Computed values

Crystal	Space group	System	Functional	Result
ordered HgS$_{0.6}$Se$_{0.4}$	R3m	(0001)-plane biaxial strain: +1%	Stillinger-Weber (force field)	volume 27 Å^3/atom
γ-MoC	P-6m2	+1.5% shear strain between [1-100] and [11-20]	PBE	mean distance to the closest neighbouring atom 2.194 Å; distance from molybdenum to the closest atom in its first coordination shell 2.194 Å; longest Mo–neighbour distance in the first coordination sphere 2.203 Å